Ir₂Nb (space group Fd-3m, cubic) by r2SCAN-L → atomic volume 16.2 Å³ per atom
C₅H₄N₂O₃S₂ (space group P-1, triclinic) by r2SCAN+D3(BJ) → enthalpy of formation -0.45 eV per atom
NiPtCo₂ (space group P4/mmm, tetragonal), -2.4% biaxial (001) strain at constant perpendicular cell length by PBEsol+SOC → total magnetic moment per atom 1.09 μB/atom
Sr3SiN3 (space group R-3) by HSE06 → computed Eg^dir 0.792 eV
PbCdSe2 (space group Pmc21) by SCAN0 → computed Eg^dir 3.192 eV, median energy of optical transitions 5.746 eV
Mo₂W₃Ta₂ (space group R-3m, rhombohedral), under biaxial strain of -2% in the (0001) plane by PBEsol → computed energy band gap 0.00 eV
Al₄PbBaS₈ (space group P422, tetragonal), under biaxial strain of -3% in the (100) plane by MS1 → computed Eg^dir 3.684 eV
Pt₃AgMgSi (space group R3m, rhombohedral) by HSE06 → computed energy band gap 0.00 eV
HfZnCuLiS₄ (space group P222, orthorhombic), uniaxial strain ∥ [010]: +2%, transverse dimensions constant by HSE06 → average nearest-neighbor distance 2.383 Å, d_min(Li–first shell) 2.427 Å, longest Li–neighbour distance in the first coordination sphere 2.427 Å
Cu3SbTe4 (space group I-42m) by PBEsol → computed energy band gap 0.00 eV
Mo3Ru2 (space group R-3m) by HSE06 → computed energy band gap 0.00 eV
CrZrN₂ (space group P-6, hexagonal) by PBEsol → computed energy band gap 0.00 eV
MnCoS₃ (space group P2₁/m, monoclinic) by PBEsol → mean density of states in a window of roughly ±0.2 eV centred on EF 0.460 states/eV per atom, spin polarization ratio near the Fermi energy -20.28 %, highest spin magnetic moment among all atomic sites 2.236 Bohr magnetons
Nb6GaBi (space group Pm-3) by r2SCAN → enthalpy of formation -0.11 eV per atom
CI₃F (space group Pnma, orthorhombic) by r2SCAN+rVV10 (remark: doubtful) → effective mass of electrons 1.75 m_e
LaGe₂BiO₆ (space group R-3, rhombohedral), lattice parameters set to LaSn₂BiO₆ values by r2SCAN → average nearest-neighbor distance 2.034 Å, average nearest-neighbor distance at the 3-coordinate Ge site 1.974 Å
stannite Cu2HgSnSe4 (space group I-42m), -1% biaxial strain in the (001) plane by AM05 → E_strained − E_unstrained 0.875 meV/atom, mean in-plane stress (negative in compression) -0.556 GPa
In₂Te (space group Fmm2, orthorhombic), [100]–[010] shear strain: +5.4% by MS-PBEl → mean density of states in a window of roughly ±0.2 eV centred on EF 0.318 states/eV per atom, average Fermi velocity 7.148 10⁵ m/s
PtNa₂S₂ (space group Immm, orthorhombic) by PET-OMAD-S+D3(BJ) (machine-learned potential) → atomic volume 18.4 Å³ per atom
α-MnMoO4-type chromium orthovanadate, at 1.5 GPa by HSE06 → highest spin magnetic moment among all atomic sites 2.820 Bohr magnetons [experimental value: CrVO4 (CrVO4 type, Cmcm) at ambient pressure: ordered moment 2.1 μB (for Cr, neutron diffraction)]
Mn₃V₆TiZr₂ (space group Immm, orthorhombic), +1% [001] uniaxial strain by HSE06 → mean density of states in a window of roughly ±0.4 eV centred on EF 0.661 states/eV per atom, E_strained − E_unstrained 1.220 meV/atom, tension-positive uniaxial stress 2.755 GPa
Co₃Ti (space group Fm-3m, cubic) by r2SCAN → total magnetic moment per atom 1.10 μB/atom
strontium metatantalate (space group P-31m, trigonal), under biaxial strain of +2.4% in the (10-10) plane by PBEsol (remark: doubtful) → mh* (harmonic average over directions) 4.394 m_e
Co₅Y₂P₂ (space group P4/mmm, tetragonal), under biaxial strain of +1.5% in the (001) plane by PBEsol → total magnetic moment per atom 0.07 μB/atom